Computed values

Formula & System & Functional & Remark & Bond dissociation energy at 0 K [eV] \\
\hline
gas-phase dissociation AsH(OiPr)2 → As(OiPr)2 + H & - & CCSD(T)//ωB97X-D3(BJ) & not checked against measurements & 2.93 \\
gas-phase dissociation Co(CO)(NO)(py) → Co(NO)(py) + CO & py: pyridine & ωB97M-V//ωB97X-D3(BJ) & not checked against measurements; the double hybrid and the other functionals disagree; spin-contaminated & 1.23 \\
gas-phase dissociation SnCl2(SMe2) → SnCl2 + Me2S & - & CCSD(T)//ωB97X-D3(BJ) & not checked against measurements & 0.83 \\
gas-phase dissociation MgH(NEt2) → MgH + NEt2 & - & CCSD(T)//ωB97X-D3(BJ) & not checked against measurements & 3.17 \\
the gas-phase dissociation Ti(MeCp)H3 → Ti(MeCp)H2 + H & - & ωB97M-V//ωB97X-D3(BJ) & not checked against measurements & 2.31 \\
gas-phase dissociation BCpMe2 → BCpMe + CH3 & - & r2SCAN-D4//ωB97X-D3(BJ) & not checked against measurements & 3.71 \\
the gas-phase dissociation PMe2(OiPr) → PMe2 + OiPr & - & B2GP-PLYP-D3(BJ)//ωB97X-D3(BJ) & not checked against measurements & 3.66 \\
gas-phase dissociation InCl2(NMe3) → InCl(NMe3) + Cl & - & CCSD(T)//ωB97X-D3(BJ) & not checked against measurements & 2.36 \\
dissociation of FeBr(CO)$_{3}$ into Fe(CO)$_{3}$ and Br in the gas phase & - & CCSD(T)//ωB97X-D3(BJ) & not checked against measurements; some of this molecule's thresholds have a large triples correction; a ground state's spin is unsure; spin-contaminated & 3.11 \\